At the HSE06 hybrid DFT level, CaIrInSn in Cmc21 shows a calculated energy gap of 0.00 eV. At the r2SCAN meta-GGA level, Zr6CO2 in P-31m shows a color coordinate L* of 73, a CIELAB a* of 2, a CIELAB yellow-blue coordinate b* of 0.00 and a CIE 1976 a,b chroma of 2. At the r²SCAN+rVV10 shifted to the HSE06 gap level, triclinic C28H29ClCuN3O4 in P1 shows a direct absorption onset at α = 1 μm⁻¹ of 3.60 eV, a calculated energy difference ΔE (absorption onset minus band gap) of 0.01 eV, a direct absorption onset at α = 10 μm⁻¹ of 4.22 eV, an α_dir(589 nm) of 0.00 per μm and a theoretical maximum power conversion efficiency of a 0.5 μm thick solar cell from direct absorption of 0.8 %. At the r²SCAN + SOC level, Cs2Cr2UO9(NO3)2 in P-1 shows a r2SCAN gap with SOC of 2.48 eV. At the r2SCAN meta-GGA level, tetragonal BaMg2NiGa in P4/mmm shows a Ni–Ga nearest-neighbor distance of 2.36 angstrom, a Mg–Ni nearest-neighbor distance of 2.50 angstrom and a Ba–Mg nearest-neighbor distance of 3.44 angstrom. At the r²SCAN+rVV10 level, NaTlCaCl6 in P-31c shows a mean Bader charge on sodium atoms of 0.89 e, a mean Bader charge on thallium atoms of 1.41 e, a mean Bader charge on calcium atoms of 1.60 e and a mean Bader charge on chlorine atoms of -0.65 e. According to r2SCAN meta-GGA, monoclinic Sr3Zn8Ga3 in C2/m has a g(EF) of 0.36 per eV per atom. At the r2SCAN meta-GGA level, Ba3PdAg in Cmcm shows a C44 of 0.2 GPa, a C55 of 7.2 GPa and a C66 of 14.9 GPa. At the r²SCAN+rVV10 level, trigonal Na2HfBr6 in P-31m shows an enthalpy of formation of -1.69 eV per atom. At the r2SCAN meta-GGA level, tetragonal CrRuZn in I4mm shows an average interband dielectric loss factor ε″ over the 800–2500 nm band of 35. According to r²SCAN+rVV10 shifted to the HSE06 gap, monoclinic Ba6Rh2PBr3 in C2/m has a calculated energy difference ΔE (absorption onset minus band gap) of 0.28 eV, a direct absorption onset at α = 10 μm⁻¹ of 1.78 eV, an α_dir(589 nm) of 29 per μm and a theoretical maximum power conversion efficiency of a 0.5 μm thick solar cell from direct absorption of 25.3 %. At the r2SCAN meta-GGA level, monoclinic Cu3Au4Ga2 in C2/m shows an average volume per atom of 15.0 Å³/atom. According to r²SCAN+U, monoclinic Mn2AsPO7 in Cm has a density of states effective mass for electrons of 0.48 m₀, an effective density of states at the conduction band edge at 300 K of 8.3e+18 cm^-3, a ΔE to next CB (same spin) of 1.18 eV, a hole mass of 13 m₀, a density of states effective mass of holes of 15 m₀ and a valence-band effective DOS at 300 K of 1.5e+21 cm^-3. At the r2SCAN meta-GGA level, orthorhombic YbAlPO in Pmc21 shows an average volume per atom of 18.6 Å³/atom. According to r2SCAN meta-GGA, orthorhombic Ba2V2TeO10 in Pbca has a mean Ba Bader volume of 24.2 Å^3, a mean V Bader volume of 6.5 Å^3, a mean Te Bader volume of 8.5 Å^3 and a mean O Bader volume of 14.1 Å^3. At the r2SCAN meta-GGA level, monoclinic CaNiZn11 in C2/m shows a principal EFG component Vzz at the Ca site of -0.93 ×10²¹ V/m², a η of the EFG at Ca of 0.30, a size of the Ca NMR quadrupolar coupling CQ of 0.922 MHz and a frequency of the uppermost Ca NQR line of 0.196 MHz.